First-principles data

| crystal | space group | system | theory | lowest barrier to long-range interstitial Cu migration from a machine-learned interatomic potential [eV] |
|---|---|---|---|---|
| Cr2O3 | No. 167 | ion: Cu, by: interstitial, directions: 1 | a learned potential (on structures that it relaxed and DFT didn't) | 2.99 |
| LiY2SbO6 | No. 14 | ion: Cu, by: interstitial, directions: 1 | a learned potential (on structures that it relaxed and DFT didn't) | 1.49 |